{"formula": "Bi3ScSe6", "sg": "P2_1/m", "xc": "r2SCAN+rVV10", "formation energy [eV/atom]": -0.74}
{"formula": "Ta3VSe6", "sg": "P6_322", "xc": "r2SCAN+rVV10", "density [g/cm³]": 8.93, "energy above competing phases [meV/atom]": -66, "cohesive energy [eV/atom]": 5.64, "states at Fermi level [per eV per atom]": 0.12}
{"formula": "Hf3N4", "sg": "Pnma", "xc": "r2SCAN meta-GGA", "formation energy [eV/atom]": -1.80}
{"formula": "Ca7Sb3N2", "sg": "I4/mmm", "xc": "DFT (PBEsol)", "volume [Å³/atom]": 24.0}